Compound	Space group	System	Theory	Remark	Result
Ba2GaAsP	Pmmn, no. 59	-	r2SCAN+SOC	-	computed band gap 0.00 eV
ordered LaIn0.5Ga0.5 (110) surface	Fm-3m, no. 225	8.1 Å slab	HSE12	-	density of states within about 0.2 eV of the Fermi level 0.866 states/eV per atom
WCo3 (100) surface	Pmmn, no. 59	6.1 Å slab	EAM (force field)	-	surface energy 1.78 J/m²
LuScNiGa	I4/mmm	-	PBEsol	-	formation energy -0.54 eV per atom
U4Re7Si6	Im-3m, no. 229	Ga substitutional on Si, substitution level 1/12	MS-B86bl	-	density of states within about 0.4 eV of the Fermi level 0.861 states/eV per atom
Ti6CN2O3	P-1, no. 2	neutral vacancy on the N sublattice, vs. pure elements, 36 atoms/cell	r2SCAN+rVV10	-	formation energy 4.19 eV
Bi6Sb4SeS	C2/m, no. 12	-	PBEsol	doubtful: the cell and its end members may not have kept one structure	energy of mixing from Bi3Sb2Se and Bi3Sb2S in the Immm structure 0.579 meV/atom
KZnP	P6_3/mmc, no. 194	-	PBEsol	-	computed band gap 0.95 eV